We ran DFT (r2SCAN) on Ho2RuIr3 (space group P63/mmc) and found that its mass density is 15.89 g/cm^3, its E_compound − E_competing phases is -19 meV per atom and its DOS at E_F is 0.78 per eV per atom.

We ran DD-RSH-CAM with spin-orbit coupling on scheelite-type SrMoO4 (space group I41/a) and found that its computed band gap is 6.94 eV.

When Ti4GeSi7(211) (space group I2_12_12_1, No. 24) is calculated with DFT (r2SCAN), the surface energy σ is 1.86 J/m^2.

We ran r²SCAN+rVV10 on Er2SiBr2 (space group P-3m1, No. 164) (remark: 4f moments left out) and found that its magnetic moment is 0.00 μB per atom.